Computed values

Ca_Ga-Li_i in GaN (Q = +1, S = 1/2, point group ~Cs) was studied in DFT-HSE06, where its integrated spin density summed over all Ca sites equals 0.05 electrons, its integrated spin density summed over all Ga sites equals -0.02 electrons, its integrated spin density summed over all Li sites equals 0.00 electrons and its integrated spin density summed over all N sites equals 0.98 electrons.

the surface dissociation step CO(ad) → C(ad) + O(ad) on Ti5Si3(0001), Si/Ti termination was studied in harmonic transition-state theory on optB88-vdW//rev-vdW-DF2 (remark: the same calculation in rev-vdW-DF2 missed its lab check on barriers; the program warned about an electronic state; an adsorbed atom has sunk below the surface), where its log10 of the site-normalized backward rate constant in s⁻¹ at unit coverages, 300 °C equals -39.3.

the reaction AlH(hfac)* → Al(hfac)* + H* on Al/Cu-terminated η2-CuAl(001) (axes b < c < a) (hfac: hexafluoroacetylacetonate) was studied in harmonic transition-state theory on rev-vdW-DF2 (remark: this method missed its lab check on barriers), where its log10(k_1/s⁻¹), forward step, T = 200 °C equals 1.6, its log10(k_1/s⁻¹), forward step, T = 300 °C equals 3.7, its log10(k_1/s⁻¹), forward step, T = 400 °C equals 5.2 and its log10 of the site-normalized backward rate constant in s⁻¹ at unit coverages, 300 °C equals 8.0.

Within transition-state theory on r²SCAN+rVV10, the etch step PF3(g) → F (on 1 Si) + PF2 (on 1 Si), with the surface's Si-Si and Si-Si parted, and Si-Si formed (PF3 breaking its P-F bond) on bare Si(111), with adatoms and rest atoms (2×2) (1.54 nm² cell) (remark: not checked against measurements; a lower path may exist) is found to have a log10 of the pseudo-first-order rate constant in s⁻¹ per free site, from the gas at 1 Torr and 25 °C of -9.1, a log10 of the pseudo-first-order rate constant in s⁻¹ per free site, from the gas at 1 Torr and 250 °C of -4.5, a log10 of the pseudo-first-order rate constant in s⁻¹ per free site, from the gas at 1 Torr and 600 °C of -1.8, a common logarithm of the elementary-step rate constant in s⁻¹ at 25 °C, referenced to the adsorbed state of -3.7, a common logarithm of the elementary-step rate constant in s⁻¹ at 250 °C, referenced to the adsorbed state of 3.0 and a common logarithm of the elementary-step rate constant in s⁻¹ at 600 °C, referenced to the adsorbed state of 6.6.

the gas-phase reaction HfEt(OMe)3 → HfH(OMe)3 + C2H4 was studied in transition-state theory on ωB97M(2)//PBE0-D3(BJ) (remark: not checked against measurements), where its base-10 logarithm of the high-pressure limiting rate constant (in s⁻¹) at 300 °C equals -1.4 and its base-10 logarithm of the high-pressure limiting rate constant (in s⁻¹) at 400 °C equals 0.7.

Within rev-vdW-DF2//r²SCAN+rVV10, the reaction O(surface) + 2 HCl(g) → 2 Cl(surface) + H2O(g) on SiO2(0001) (α-quartz, initially bare, Si-O-Si terminated) after O → 2 Cl substitution at 1.4 sites/nm² (periodic surface cell, 1.44 nm² in area) (remark: not checked against measurements; a rebuilt layer, which a real surface needn't reach) is found to have a cumulative average reaction energy up to this coverage, starting from zero of -0.06 eV and a ΔE_r averaged over the coverage interval starting at 0.7 nm⁻² and ending at this coverage of 0.07 eV.

anatase TiO2 with 2 La for Ti and 1 O vacancy in 16 formula units (lowest arrangement found, stress-free, space group Pm, the ideal anatase cell's axes a ≤ b) was studied in DFT (LDA) (remark: the same calculation in r2SCAN+rVV10 missed its lab check; the anatase cell is partly reconstructed; functionals give different space groups; the cell is polar, so this may be a frozen ferroelectric's response), where its soft-mode fraction of the ionic dielectric tensor component ε_ion,cc equals 0.13.

Within PBEsol on rescaled r²SCAN geometries, a suspended (110)-oriented film, 0.66 nm in thickness, of Os2Al3 [I4/mmm, no. 139] (3-atomic-layer-thick film) is found to have a N(E_F) of 0.885 states/(eV atom).

ZrCp(NMe2)3 adsorbed on bare hexagonal La2O3(0001) (adsorbed as the whole molecule, 0.83 per square nanometre) was studied in r²SCAN+rVV10 (remark: not checked against measurements), where its binding energy to the surface (negative if bound) equals -2.36 eV.

Within DFT-r2SCAN, an In atom (bonded to 6 O; 3.94 Å from the defect) at an O vacancy with one H 4.0 Å away (charge -1; as H on metal; the missing O was bonded to 2 In and 2 Zn; the metals nearest to the vacant site are Ga at 1.6 Å, In at 1.6 Å, Zn at 2.1 Å, Ga at 3.2 Å and Zn at 3.4 Å) in amorphous oxide with a metal composition of In:Ga:Zn = 3:1:1 (remark: not checked against measurements; a learned potential made the glass; it may ionize in a larger cell; metals trap two of the electrons, and in HSE06 such forms are almost never as stable as charge +1; without the cell's charged background, about 0.2 eV higher per unit of positive charge; with the core hole its sign may differ) is found to have an In 1s BE shift (initial state only) vs. mean In BE of the defect-free film of -0.13 eV and an initial-state chemical shift of the In 1s XPS binding energy from the same atom's defect-free value of -0.11 eV.

O on N's site with added H near the interface of Si3N4 on the polar faces of Al0.25Ga0.75N (in the Al0.25Ga0.75N layer, 4.1 Å from its metal-polar (0001) boundary with Si3N4 (interface 1)) was studied in DFT-r2SCAN (remark: one site in one model; the passivant doesn't stay bonded at the defect; its depth differs with its charge; not checked against measurements), where its binding energy relative to an isolated H atom (positive if bound) with the Fermi level at the valence band maximum of Al0.25Ga0.75N equals 2.27 eV and its H binding energy E_b (free-atom reference, positive if bound, E_F at Al0.25Ga0.75N midgap) equals 0.82 eV.

Within r²SCAN on HSE06 geometries, Ag on Si's site in beta-Si3N4 [P63/m] (charge -2, spin 1/2, about Cs symmetry, nucleus: N with 2 Si at 1.63 to 1.64 Å and 1 Ag at 2.09 Å, 2.09 Å from the atom with the most spin, mean of 2 alike) is found to have an e²Qq/h (¹⁴N) of -0.80 MHz and an atomic spin population (Voronoi partitioning) of 0.050 electrons.

An O atom (bonded to 3 In; 2.80 Å from the defect) at an O vacancy (charge 0; the missing O was bonded to 4 In; nearest metals In at 2.0 Å, In at 2.1 Å, In at 2.5 Å, In at 2.7 Å and Ga at 3.4 Å) in amorphous In-Ga-Zn oxide (In:Ga:Zn = 4:1:1) was studied in LAK on r²SCAN geometries (remark: such values missed their lab check; a learned potential made the glass), where its C_Q (e²qQ/h) of ¹⁷O equals 4.81 MHz.

The point defect Br_F in rutile MgF2 was studied in r²SCAN with HSE06 band edges (remark: an unsure finite-size correction; the carriers may be the host's own; a charge may not be stable; the host's gap may be too narrow), where its (3+/4+) charge transition level above the VBM equals 0.54 eV, its (3+/4+) charge transition level below the CBM equals 8.93 eV, its (2+/3+) charge transition level above the VBM equals 0.76 eV and its (2+/3+) charge transition level below the CBM equals 8.71 eV.

thermal ALD of Ir on Ir(111) from Ir(CH2CHCH2)3, then O2 (doses: 10 Pa for 2 s then 100 Pa for 10 s, with 5 s purges) was studied in a mean-field microkinetic model on r²SCAN+rVV10//rev-vdW-DF2 (worse than guessing on published processes) (remark: this model missed its lab check; the precursor already loosens a ligand as it lands; the model has no sink for the precursor's carbon, so any that stays limits growth; self-limited growth, with solid C favoured; not yet steady), where its net Ir atom uptake per ALD cycle at 100 °C equals 0.16 atoms/nm².

N migration by the vacancy mechanism in zinc-blende InP [F-43m] (path: the lowest for long-range travel, on P's site, paired with a vacancy of P, charge -1) was studied in DFT-r2SCAN, where its diffusion barrier equals 2.00 eV.